{"compound": "cubic yttrium oxide", "system": "Cu-on-Y substitution, charge +1, spin 1/2, on the Y site with 6 O at a mean 2.28 Å, about C1 symmetry, nucleus: Cu with 4 O at 1.86 to 1.91 Å, part of the defect, 3.23 Å from the atom with the most spin", "method": "PBEsol on HSE06 geometries", "remark": "not checked against measurements", "e²Qq/h for ⁶³Cu [MHz]": 76.2}
{"compound": "niobium disilicide (NbSi₂)", "space_group": "P6₂22", "system": "Y diffusing by the vacancy mechanism, on Nb's site, paired with a vacancy of Nb", "method": "RPBE on r2SCAN geometries", "remark": "not checked against measurements", "binding energy of the solute–vacancy pair (positive values mean binding) [eV]": 0.24}
{"compound": "hydrogen-passivated Si₀.₅Ge₀.₅(100)-2×1 surface with a single H bonded to every dimer atom", "system": "etch step (*Ge)(*Si)(*SiH)GeH + H(g) → (*Si)(*SiH)GeH2 + *Ge• (H• breaking the Ge-Ge back bond), at a site with one Ge that starts bonded to H at 1.54, Si at 2.40, Si at 2.46 and Ge at 2.44 Å, whose 2.44 Å bond breaks, 1.22 nm² cell", "method": "r2SCAN+rVV10", "remark": "this method missed its lab check on barriers; for an etchant aimed at that atom, though a free one may go elsewhere; no saddle was found; one random arrangement of the alloy; semilocal DFT tends to lower or remove radicals' barriers", "activation energy Ea referenced to the path's starting point [eV]": 0.00}
{"compound": "HfN", "space_group": "Fm-3m", "system": "Ga migration by the vacancy mechanism, on N's site, paired with a vacancy of N, rich limits set by the pure elements or spontaneous vacancies, ignoring other compounds", "method": "PBEsol on r2SCAN geometries", "remark": "the same calculation in r2SCAN missed its lab check; diffusion in real samples may be far faster", "Ea for diffusion, equilibrium cv, Hf-rich [eV]": 3.31, "Ea for diffusion, equilibrium cv, N-rich [eV]": 5.21}
{"compound": "amorphous 1:3:6 indium-gallium-zinc oxide", "system": "O atom (bonded to 2 Ga and 1 Zn; 3.74 Å from the defect) at interstitial H (charge +1; as a hydroxyl; nearest metals Zn at 2.2 Å, Zn at 2.4 Å, Ga at 2.4 Å, In at 2.7 Å and Zn at 2.8 Å)", "method": "HSE06 on r2SCAN geometries", "remark": "such values missed their lab check; a learned potential made the glass", "¹⁷O C_Q [MHz]": 4.07}
{"compound": "hydroxylated monoclinic ZrO2(-111), with 4.5 bridging OH per nm²", "system": "Br atom (in Br3Zr; bonded to Zr) of the adsorbed product of the step O-H* + ZrBr4 → O-ZrBr3* + HBr, coverage 0.75 per nm²", "method": "r2SCAN ΔSCF on r2SCAN+rVV10 geometries", "remark": "not checked against measurements; the product may have lower forms", "ΔBE(Br 3d5/2) vs. Br bonded to Zr in ZrBr₄(g) [eV]": -2.70, "initial-state contribution to the bromine 3d5/2 chemical shift from bromine bonded to zirconium in ZrBr₄ vapour [eV]": -1.78, "Br 3d5/2 BE shift due to final-state effects, referenced to Br bound to Zr in ZrBr₄ vapor [eV]": -0.92}
{"compound": "SiC (polytype 4H, P63mc) with 7.6×10²⁰ cm⁻³ of Mn impurities at 1.56% occupancy of the Si sublattice", "system": "periodic array of neutral dopants, site beside 4 C (quasi-cubic), at the undoped r2SCAN lattice, site symmetry 3m, no spin-orbit coupling", "method": "TASK on r2SCAN geometries", "remark": "not checked against measurements; another form is close in energy, and other methods may prefer it", "band centre of the lowest spin-minority Mn d band within the conduction band, measured from the valence band maximum [eV]": 3.30, "bottom edge of the lowest Mn d level (minority spin) in the CB relative to the VBM [eV]": 3.00, "minority-spin lowest Mn d band top in the conduction band, referenced to the valence band maximum [eV]": 3.50, "fractional occupation of the lowest minority-spin Mn d level in the CB [%]": 0.0, "localisation on the Mn atom of the lowest minority-spin Mn d band in the conduction band [%]": 71}
{"compound": "H₂F₃⁻-mediated Si–N bond scission in the SiCN model cluster Si(CH₃)₃-NHSiH₃ in water", "system": "3 further explicit waters, etchant at 1 mol/L, direct path with no adduct", "method": "r2SCAN-D4/SMD//B3LYP-D4", "remark": "this method missed its lab check", "Gibbs free energy of the reactant complex relative to the separated reactants at 25 °C [kJ/mol]": 13.8, "relative free energy of the TS (Si-F formation, Si-N cleavage and H transfer, separated reactants = 0, 25 °C) [kJ/mol]": 54.2, "Gibbs free energy change from the separated reactants to the product complex at 25 °C [kJ/mol]": -14.2}
{"compound": "rearranged form of bare C54-TiSi₂(001), after adsorbing 5.1 O per nm²", "system": "1.57 nm² cell", "method": "rev-vdW-DF2//r2SCAN+rVV10", "remark": "a rebuilt layer, which a real surface needn't reach", "work function (WF) [eV]": 4.76, "Δφ vs. the unmodified surface [eV]": 0.18}
{"compound": "beta-gallium oxide", "space_group": "C2/m", "system": "S-on-O substitution, charge +2, at a 3-fold site of O, C1 symmetry, atom: the defect's S, with 1 O and 3 Ga as neighbours", "method": "r²SCAN", "ωE (stiffest axis, all other atoms clamped) [cm^-1]": 454, "Einstein wavenumber along the intermediate principal axis (all other atoms fixed) [cm^-1]": 413, "Einstein-oscillator wavenumber ν̃_E for one atom vibrating along its axis of smallest force constant in an otherwise rigid lattice [cm^-1]": 297}
{"compound": "bare rutile TiO2(110)", "system": "reaction Ti* + 4 iPrOH(g) → Ti vacancy holding 4 H + Ti(OiPr)4(g) at a top Ti atom (originally bonded to 5 O), 1.15 nm² cell", "method": "ωB97M-V//r2SCAN+rVV10", "remark": "r2SCAN+rVV10 missed its lab check on which materials etch; sensitive to the slab's thickness", "overall reaction energy, normalised to the number of atoms removed [eV]": -1.10}
{"compound": "amorphous Al₂O₃ with 7.2×10¹⁴ F atoms/cm²", "system": "ligand transfer F* + Ga(NMe2)3 → NMe2* + GaF(NMe2)2, which hands NMe2 to a top Al atom (originally bonded to 2 O and 2 F), 1.11 nm² cell", "method": "transition-state theory on RPBE//r2SCAN+rVV10", "remark": "r2SCAN+rVV10 missed its lab check on barriers; a higher saddle may lie on the way; one patch of a glass that a learned potential made; the surface is metastable, as it has a lower form", "lg(k/s⁻¹) at 150 °C, reactant already adsorbed": -1.5, "lg(k/s⁻¹) at 250 °C, reactant already adsorbed": 0.9, "lg(k/s⁻¹) at 350 °C, reactant already adsorbed": 2.6}
{"compound": "dissociation of Mo(CH₂CHCH₂)₄* into Mo(CH₂CHCH₂)₃* and CH₂CHCH₂* on the Mo(110) surface precovered with CH₂CHCH₂ at 2.9 nm⁻²", "system": "1.75 nm² cell", "method": "rev-vdW-DF2", "remark": "this method missed its lab check on clean surfaces' barriers; the layer rearranges into a higher form than its reference, and a lower one may exist; the search may have missed a lower arrangement of the layer; any barrier to entering the layer is left out; no saddle, and the path may rise further", "E_max(proposed path) − E(gas-phase reactant) [eV]": -0.58}
{"compound": "lone Pb adatom on an octahedrally coordinated (1T) HfS₂ monolayer", "method": "rev-vdW-DF2", "remark": "the same calculation in r2SCAN+rVV10 missed its lab check on metal adatoms", "adatom adsorption energy, E_ads = E(slab+atom) − E(slab) − E(atom) [eV]": -2.246}
{"compound": "Al2O3 on In0.5Ga0.5As(110)", "system": "Al atom (bonded to 1 F at 1.74 Å and 4 O at 1.82 to 1.89 Å; bonded to the added F; 2.4 Å into the amorphous Al2O3 from the interface) at an As dangling bond (backed by two Ga and one In) with added F (charge 0; 0.3 Å into the amorphous Al2O3 from the interface) in a stack", "method": "r2SCAN ΔSCF on HSE06 geometries", "remark": "atoms' shifts narrowly missed their lab check; one small model of the interface; the alloy is an ordered stand-in; the passivant doesn't stay bonded at the defect; the defect has rebonded away from its first site; the frozen core made Al's shifts 12% off in test molecules", "change in the same atom's Al 2p binding energy on introducing the defect [eV]": -0.47}
{"compound": "gaseous Ti(CH2)(CH3)Cp2", "method": "ωB97M-V//ωB97X-D3(BJ)", "spin multiplicity M of the ground electronic state": 2}
{"compound": "a-InGaZnO₄ (6.9 OH/nm²)", "system": "band of the Ga-O stretch of O bonded to Ga and Si (mixed with the Si-O stretch of O bonded to Ga and Si; 2 modes per cell) at the reacting site after the step O-H* + O-SiH3* → (O)2SiH2* + H2 (earlier: SiH3(NiPr2) binds at O-H and loses NiPr2 as HNiPr2), 1.2 nm² cell", "method": "GGA-PBEsol", "remark": "such values missed their lab check in r2SCAN+rVV10; one small patch, and a learned potential made the glass; the product may have lower forms", "intensity-weighted ⟨ν̃_harm⟩ [cm^-1]": 535}
{"compound": "HfO2", "space_group": "P42/nmc", "system": "Ir on Hf's site", "method": "HSE", "remark": "spin-orbit coupling matters here, and is left out; less sure for a partly filled d or f shell; the host's gap may be too narrow", "(1+/2+) level relative to the valence band maximum [eV]": 1.63, "(1+/2+) level's depth below the conduction band minimum [eV]": 4.71, "(0/1+) level relative to the valence band maximum [eV]": 2.17, "(0/1+) level's depth below the conduction band minimum [eV]": 4.16, "(1-/0) level relative to the valence band maximum [eV]": 3.18, "(1-/0) level's depth below the conduction band minimum [eV]": 3.16}
{"compound": "orthorhombic strontium bismuth tantalate", "space_group": "Cmc2₁", "system": "Ca-on-Bi substitution", "method": "DD-RSH-CAM", "remark": "this method missed its lab check", "most positive thermodynamically stable charge state [e]": 1, "lowest stable charge state [e]": -1}
{"compound": "bare hexagonal La2O3(0001)", "system": "Si atom (in Cl4Si2; bonded to 2 Cl and Si, and to O of the surface; one of 2 alike) of reacted Si2Cl6 (split into Cl4Si2 (on La and O) and 2 × Cl (on La)), coverage 0.83 per nm²", "method": "r2SCAN+rVV10", "remark": "other products may be lower", "shortest Si–Cl bond length [Å]": 2.03, "maximum bond distance r_max(Si–Cl) [Å]": 2.09, "d_Si-Si [Å]": 2.39, "d(Si–O_surf) [Å]": 1.62, "z coordinate relative to the highest non-hydrogen atom of the slab without adsorbate [Å]": 2.2}
{"compound": "AlN(101̄0) with every top-layer Al capped by one OH group and every top-layer N capped by one H", "system": "recoil ejection of N from the surface, kick along the outward normal to the N atom, which has 4 N-Al bonds to the surface and lies 3.08 Å below the highest atom, 0.93 nm² cell at 0 K", "method": "r²SCAN", "remark": "not checked against measurements", "rigid dissociation energy for loss of neutral N (no atoms relaxed) [eV]": 11.76}
{"compound": "aqueous cleavage of the Si-C bond of Si(OH)2-CH2 in the ring Si(OH)2CH2(SiH2CH2) (a cluster model of SiC or SiCO) by HF", "system": "3 further explicit waters, etchant at 1 mol/L, associative path", "method": "ωB97M-V/SMD//B3LYP-D4", "remark": "this method missed its lab check", "activation free energy at 25 °C (largest rise from the reactants or any earlier minimum) [kJ/mol]": 95.9, "per-bond log10 TST rate (rate in s⁻¹) for 1 M etchant at T = 25 °C": -4.0, "log10 k_Eyring (second order, per bond, k in L mol⁻¹ s⁻¹, dilute limit, 25 °C)": -4.0}
{"compound": "pre-reaction complex of the gas-phase protolysis MoOCl₃ + N₂H₄ → MoO(NH₂NH)Cl₂ + HCl", "system": "doublet", "method": "r2SCAN-D4//ωB97X-D3(BJ)", "remark": "not checked against measurements", "H(298 K) − ΣH(free reactants, 298 K) [kJ/mol]": -136.1}
{"compound": "Ruddlesden-Popper phase Ba₄Ti₃O₁₀", "system": "(001) film at +2% biaxial strain, space group Fmm2, the ideal Ruddlesden-Popper cell's axes a ≤ b", "method": "r2SCAN+rVV10", "remark": "not checked against measurements", "a [Å]": 4.095, "b lattice parameter [Å]": 4.095, "length of lattice vector c [Å]": 28.712, "volume per f.u. [Å^3]": 240.76, "mean angle subtended at a shared anion by adjacent octahedral cations [°]": 171.9}